Simulation summary

formula; symmetry; case; method; result
monoclinic Ac₃Te₂I₅; P2₁/m; -; HSE06 hybrid DFT; theoretical least direct gap 2.19 eV
hexagonal ruthenium monoboride; P6₃/mmc; -; r2SCAN meta-GGA; "density 9.17 g/cm³; energy above competing phases 69 meV/atom; cohesive energy 6.53 eV/atom; states at Fermi level 0.24 per eV per atom"
cubic Fe₃Co₄Ga; Im3̄m; transition: Curie; PBE force theorem, mean field; mean-field Curie temperature by the force theorem 1833 K
hexagonal LiSr₂Mg₂As₃; P6₃/mmc; -; r2SCAN+rVV10; "density 3.89 g/cm³; energy above competing phases 1 meV/atom; cohesive energy 3.47 eV/atom"
Rb2PtS5; P21/m; -; r2SCAN+rVV10; net magnetic moment 0.0 μB per atom
cubic Ti₂MoZn; Fm3̄m; -; anisotropic Eliashberg theory in PBEsol; superconducting temperature by anisotropic Eliashberg theory 7.6 K
orthorhombic Mn₃SeS₂; Imm2; -; r2SCAN meta-GGA; theoretical least direct gap 2.42 eV
cubic La₃PbN; Pm3̄m; -; DFT (PBE); "density 7.81 g/cm³; energy above competing phases -104 meV/atom; cohesive energy 5.10 eV/atom; states at Fermi level 0.68 per eV per atom"
orthorhombic YCrSe₃; Pnma; -; r2SCAN meta-GGA; "largest atomic moment 2.91 μB; magnetisation 0.32 T; lead of parallel spins over the best other order 8 meV per magnetic atom"
monoclinic ordered Zn₂NI₀.₅Cl₀.₅; P2₁; -; DFT (PBE); volume 20 Å³ per atom
Bi4Th3O11I2; Cm; -; r2SCAN+rVV10; volume 18 Å³ per atom
BaEuSi4; P-3m1; -; r2SCAN meta-GGA; "shear modulus 43 GPa; Young's modulus 103 GPa"